Computed values

compound; symmetry; method; magnetic moment [Bohr magnetons per atom]
triclinic F₁₂FeTa₂; P1̄; r2SCAN+U+rVV10; 0.3
trigonal Mo₂Ti₆Zr; P3̄m1; DFT (r2SCAN); 0.2
tetragonal FeSb₅Zr₁₀; I422; DFT (r2SCAN); 0.0
cubic CdO₆OsRa₂; Fm3̄m; DFT (r2SCAN); 0.0
monoclinic AlFe₂Sc₈; C2/m; DFT (r2SCAN); 0.0
rhombohedral Ac₂RbS₆U; R3; r2SCAN+rVV10; 0.1
triclinic Am₂(C₂O₄)₃·6H₂O; P1̄; r2SCAN+rVV10; 0.2
Ni12AlGe3; P4/mmm; DFT (r2SCAN); 0.1
trigonal Ba₃Fe₂O₉Zn; P3̄m1; r2SCAN+U; 0.4
orthorhombic Ir₂PtTi₃; Cmmm; DFT (r2SCAN); 0.0
triclinic Li₃S₆ScTi₂; P1̄; DFT (r2SCAN); 0.0
tetragonal Ac₄Ga₃NiO₁₂; I4/mmm; r2SCAN+U; 0.0
rhombohedral Br₂HPa; R3m; r2SCAN+rVV10; 0.5
Ag6IrF12; R-3; DFT (r2SCAN); 0.2
monoclinic Br₉Cs₃In₂Pu; C2/m; r2SCAN+U; 0.0
monoclinic FeO₈P₂Zn; P2₁/m; r2SCAN+U; 0.3
orthorhombic InLa₄Sn₃; Pmm2; DFT (r2SCAN); 0.0
rhombohedral KO₈S₂V; R3̄; r2SCAN+U; 0.2
monoclinic Al₂Sc₈Sn; C2/m; DFT (r2SCAN); 0.0
trigonal At₆HfV; P3̄1m; r2SCAN+rVV10; 0.0
monoclinic Cl₄FeKRb; P2₁; r2SCAN+U+rVV10; 0.0
tetragonal CoGa₄La₂Sn₂; I4/mmm; DFT (r2SCAN); 0.0
CrPd5As; P4/mmm; DFT (r2SCAN); 0.0
monoclinic Na₃S₆Sc₂Ti; C2/m; DFT (r2SCAN); 0.0